Task: estimate the r2SCAN meta-GGA result for Zn interstitial in a-Ni60Nb40 (geometry-optimized from the largest cavities, site average) (remark: this method missed its lab check; a learned potential made the glass; single hops understate the barrier to diffusion).
Answer: minimum single-hop barrier 1.23 eV

Q: What does r2SCAN+rVV10 on rev-vdW-DF2 geometries give for an ordered monolayer of the thiol C12H26S (R-SH → RS* + H*, R = dodecyl, H* on a surface anion) on bare tetragonal SrTiO3(001), TiO2-ended (remark: not checked against measurements; a small difference, which magnifies errors; at one density or more, protons moved, so the layer isn't quite the equation's product)?
A: The differential reaction energy per molecule from 3.30 to 4.95 molecules/nm² (negative = favorable) is -2.2 eV.

Q: What does DD-r2SCAN give for F on O's site next to a vacancy of O in alpha-Al2O3 [R-3c] (net spin 0 μB at charge +1 and 1 μB at charge 0, in a metastable form at charge +1)?
A: The charge-state transition level (+1/0) referenced to the VBM is 7.79 eV and the charge-state transition level (+1/0) under the CBM is 2.36 eV.

Q: What does DD-RSH-CAM give for In on La's site in rhombohedral LaAlO3 [R-3c] (remark: this charge state isn't settled)?
A: The dNN(In–O) at q = +2 is 2.20 Å, the indium displacement from the lattice site in the +2 charge state is 0.51 Å, the dNN(In–O) at q = 0 is 2.25 Å, the indium displacement from the lattice site in the 0 charge state is 0.21 Å, the dNN(In–O) at q = -2 is 2.68 Å and the indium displacement from the lattice site in the -2 charge state is 0.01 Å.

Task: estimate the r2SCAN+rVV10 result for the band of the skeletal bend at CH bonded to two C and Hf (mixed with the skeletal bend at Hf bonded to five C and three N; bend of CH bonded to two C and Hf; the higher in wavenumber of 2 such; 2 modes per cell) at the reacting site after the step N-H* + HfCp(NMe2)3 → N-Hf(C5H5)(NMe2)2* + HNMe2 on β-phase Si3N4 (0001) surface with areal densities of 6.0 NH2/nm² and 6.0 NH/nm² (cell area 1.5 nm²) (remark: not checked against measurements; the product may have lower forms).
Answer: surface-normal component of the infrared intensity per cell 0.0 km/mol

Task: estimate the r2SCAN + one-dimensional multiphonon theory with HSE06 coupling result for a defect pair of B on a lattice site and Pt on a lattice site in Si (net spin moment: 1 μB for charge 0, 0 μB for charge -1) (remark: from an extrapolated curve; other routes probably dominate; such values missed their lab check badly, and real capture can be far faster).
Answer: σn (direct multiphonon, 300 K, q = 0) 1.2e-16 cm² and hole trapping cross-section at 300 K, direct multiphonon mechanism, trap charge -1 before capture 3.4e-22 cm²

Q: What does LAK on r2SCAN geometries give for an O atom (bonded to 3 Ga; 3.66 Å from the defect) at interstitial H (charge -1; as a hydroxyl; nearest metals Ga at 2.3 Å, Ga at 2.5 Å, Ga at 2.6 Å, Ga at 2.7 Å and Ga at 2.9 Å) in amorphous In-Ga-O with In:Ga = 1:5 (remark: such values missed their lab check; a learned potential made the glass; metals trap two of the electrons, and in HSE06 such forms are almost never as stable as charge +1; includes a lasting rearrangement of the glass)?
A: The ¹⁷O quadrupole coupling constant (C_Q) is 4.84 MHz.

Task: estimate the r2SCAN meta-GGA result for Mg solute at the fcc Rh Σ3 (111)[1-10] STGB (coherent twin) (with 1.33 solute atoms per square nanometre) (remark: this method missed its lab check).
Answer: lowest segregation energy E_seg,min with respect to the most stable solute site in bulk Rh (negative if bound) -0.10 eV

Task: estimate the LAK on r2SCAN geometries result for a Ga atom (bonded to 4 O; to 5 O without the defect; 3.05 Å from the defect) at interstitial H (charge +1; as a hydroxyl; nearest metals Zn at 2.4 Å, Zn at 2.4 Å, Zn at 2.5 Å, Ga at 2.6 Å and Zn at 2.6 Å) in amorphous multicomponent oxide with In, Ga and Zn cations in a mole ratio of 1:3:6 (remark: such values missed their lab check; a learned potential made the glass).
Answer: ⁷¹Ga QCC (C_Q) 19.3 MHz

Task: estimate the r2SCAN meta-GGA result for interstitial Re in orthorhombic Al6Re [Cmcm, No. 63] (remark: this method missed its lab check on diffusion in compounds; a lower path may exist).
Answer: migration barrier along the a axis 1.21 eV, diffusion activation energy Q along the a axis, defect formation plus migration, stoichiometric composition at 300 °C 3.97 eV, Em along b 1.42 eV, activation energy Q for diffusion ∥ b, defect formation energy plus migration barrier, stoichiometric compound at 300 °C 4.19 eV, c-axis migration barrier 1.63 eV and activation energy for diffusion along c (formation + migration), stoichiometric crystal at 300 °C 4.39 eV

Task: estimate the CCSD(T)//ωB97X-D3(BJ) result for HfF4 + (CH3)2NNH2 → Hf(CH3N(CH3)NH)F3 + HF (protonolysis, gas phase) (remark: the same calculation in ωB97M-V missed its lab check on transition metals' reaction enthalpies).
Answer: enthalpy of reaction at 298 K 38.8 kJ mol⁻¹

Q: What does r2SCAN on r2SCAN+rVV10 geometries give for a surface Hf atom (bonded to 6 O, and to N of the adsorbate; 1.5 Å below the adsorbate-free surface's top heavy atom) beside the adsorbed product of the step O-H* + O-Zr(NMe2)3* → (O)2Zr(NMe2)2* + HNMe2 (earlier: Zr(NMe2)4 binds at O-H and loses NMe2 as HNMe2) on hydroxylated (-111) surface of monoclinic HfO2 with 2.3 terminal and 2.3 bridging OH groups per nm² (coverage = 0.76/nm2) (remark: the product may have lower forms)?
A: The ground-state partial charge on Hf from Bader analysis is 2.63 e and the atoms-in-molecules (AIM) charge on Hf with the core vacancy present and its charge counted is 2.75 e.

Q: What does LDA on r2SCAN+rVV10 geometries give for a shorted MIM capacitor with a wurtzite Al0.86B0.14N(0001) dielectric and Ta(111) electrodes (8 cation planes thick, ordered alloy with zigzag chains of the minority cation, bcc Ta strained to the film, single domain) (remark: the same calculation in HSE06 missed its lab check; an electrode reconstructed; an interface reacted)?
A: The electron barrier Φe at the interface with negative bound polarization charge is 2.01 eV, the electron injection barrier at the electrode to which the polarization points is 1.65 eV, the hole Schottky barrier height with polarization pointing away from the interface is 2.49 eV and the φBp at the interface where P points from the film into the electrode is 2.86 eV.

Q: What does optB88-vdW//rev-vdW-DF2 give for the reaction SiH2I2* → SiHI2* + H* on Si-terminated PtSi(011) (axes b < a < c) precovered with 3.8 CH3 per nm² (1.58 nm² cell) (remark: not checked against measurements)?
A: The ΔEr (each adsorbed species calculated separately) is -1.29 eV.

Task: estimate the HSE06 at r2SCAN's lattice result for a defect pair of As on a lattice site and N on a lattice site in diamond (C) (Cs geometry, charge q = +1).
Answer: average distance between the defect N atom and 2 neighboring C atoms 1.436 Å

Q: What does r2SCAN meta-GGA give for HfO2 in the orthorhombic Pbcn structure with 3.12% Si and 3.12% Ce substitution on the cation sublattice (zero external stress, random alloy modelled by one Hf30SiCeO64 SQS) (remark: not checked against measurements)?
A: The ΔE relative to the polar Pca2_1 phase is 8.1 meV per formula unit.

Task: estimate the DFT (PBEsol) result for an isolated Zn adatom on single-layer WSe2 (remark: the same calculation in r2SCAN+rVV10 missed its lab check on barriers).
Answer: lowest hopping diffusion barrier 0.039 eV

Q: What does harmonic transition-state theory on r2SCAN+rVV10//rev-vdW-DF2 give for *O3 → *O2 + *O on PF3*-precovered Ir(111), 2.9 PF3* nm⁻² (surface cell area 1.03 nm²) (remark: the same calculation in rev-vdW-DF2 missed its lab check on clean surfaces' barriers; no saddle, as the path falls straight to the products)?
A: The log10(k_rev/s⁻¹) at 300 °C, per site at unit coverages is -5.8 and the log10(sr) at 300 °C, with sr the reactive sticking coefficient without blocking by the layer is 0.0.

Task: estimate the DFT (PBEsol) result for diffusion of O along the Σ11 (113)[1-10] symmetric tilt GB in fcc Au (remark: the same calculation in r2SCAN missed its lab check).
Answer: energy of O in the substitutional position above its ground-state configuration there 0.27 eV and energy of O in the interstitial position above its ground-state configuration there 0.00 eV

Q: What does rev-vdW-DF2 on r2SCAN+rVV10 geometries give for the reaction Hf-O + HBr → Hf-Br + H-O of one molecule with one Hf-O bond in Hf2Si2O5N2 glass (at one 2.02 Å bond picked for a low transition state, with the attacked Hf bonded to 3 O and 2 N, and the leaving O to 1 Si and 1 Hf at an angle of 104° to the bond) (remark: barely checked against measurements; a learned potential made the glass; probably about 0.2 eV too low, to judge by coupled cluster on molecules; the search is unsure in glasses with a metal; the attacked bond doesn't fully break)?
A: The ETS (vs. free gas + empty glass) is 0.68 eV and the Ea (from the molecule's lowest state next to the bond) is 0.14 eV.

Task: estimate the r2SCAN molecular dynamics result for a recoiling Ga atom in GaP [F-43m] (bonded to 4 P, 144-atom cell at 0 K, kicked along [-1 -0.72 0.65], 11° from pointing at a bonded neighbour, on a line that passes 0.5 Å from the P atom 2.3 Å ahead, one trajectory after a recoil of 17.2 eV).
Answer: E_pot(t = 650.77 fs) − E_pot(perfect crystal) 10.31 eV

Q: What does BEEF-vdW on rescaled rev-vdW-DF2 geometries give for a single Zn_N substitution 2.4 Å below the N-terminated (10-11) surface of ε-TaN (remark: the same calculation in rev-vdW-DF2 missed its lab check on pure metals)?
A: The defect formation energy of substitutional Zn at N site, referenced to elemental solid Zn and gaseous NH3 minus 3/2 H2 is 6.32 eV and the energy change on moving the impurity to this site from an equivalent site 4.8 Å below the surface is -0.96 eV.

Task: estimate the ωB97M-V/SMD//B3LYP-D4 result for the second intermediate of Si–Ge bond scission in Si(GeH3)(OH)2–GeH3 (SiGe cluster model) by aqueous F⁻ (6 further explicit waters, etchant at 1 mol/L, associative path; at this point: with the bond broken and a new group on the center).
Answer: IAO charge on the central Si atom 1.60 e, leaving Ge atom charge (IAO) -0.35 e and new-bond Si–F Wiberg index 0.61

Q: What does optB88-vdW on rev-vdW-DF2 geometries give for an ordered monolayer of the thiol C12H10S (R-SH → RS* + ½ H2, R = biphenyl-4-yl) on bare (0001)-oriented cobalt surface (Γ = 4.76 molecules nm⁻², 2/cell) (remark: not checked against measurements)?
A: The ΔE_rxn per molecule (vs uncoated surface + gas, negative if favourable) is -2.51 eV.